Computed values

InSbTe (101) (Pnma, orthorhombic) / r2SCAN+rVV10 / surface energy: 0.5 J/m²
Hf2CPo (P63/mmc, hexagonal) / PBEsol / density: 13.37 g/cm³ / energy above competing phases: 57 meV/atom / states at Fermi level: 0.26 per eV per atom
Re2OsC (P-6m2) / r2SCAN / formation energy: -0.1 eV per atom
GeSeS (001) (C2, monoclinic) / r2SCAN / surface energy: 0.3 J/m²
MoO2 (P63/mmc, hexagonal), temperature: 300 / r2SCAN+D4 / lattice thermal conductivity along c at 300 K by the Boltzmann equation in r2SCAN: 2.99 W/(m K)
MgCuAgGeTe4 (211) (I-4, tetragonal) / r2SCAN+rVV10 / surface energy: 0.5 J/m²
kesterite ZnAg2GeSe4 / HSE06 / calculated least direct gap: 1.25 eV
NbOsSn (F-43m) / linear response in r2SCAN / electron-phonon coupling λ: 1.17
RbFeF6 (R-3), wavelength: 193 / HSE06 with independent particles, at long wavelengths / long-wave refractive index by independent particles on HSE06's bands: 1.71 / long-wave birefringence by independent particles on HSE06's bands: 0.010
AlSi2C2N (P3m1, trigonal), temperature: 300, grain: 20 / Boltzmann equation in r2SCAN+rVV10 / mean lattice thermal conductivity at 300 K by the Boltzmann equation in r2SCAN: 243.29 W/(m K) / lattice thermal conductivity in its worst direction at 300 K by the Boltzmann equation in r2SCAN: 181.40 W/(m K) / ratio of the best direction's lattice thermal conductivity to the worst's at 300 K by the Boltzmann equation in r2SCAN: 1.51 / mean width of the phonons, as a share of their frequency, at 300 K by the Boltzmann equation in r2SCAN: 0.16 % / share of the lattice thermal conductivity that is tunnelling between modes at 300 K by the Boltzmann equation in r2SCAN: 0.31 % / mean lattice thermal conductivity in r2SCAN with dispersion forces at 300 K in grains of 20 nm: 29.55 W/(m K)
ZnAsP (Pna21) / r2SCANh / magnetic moment: 0.0 μB per atom
Bi2GaBa2P2 (Cccm, orthorhombic) / r2SCAN+rVV10 / formation energy: -0.8 eV per atom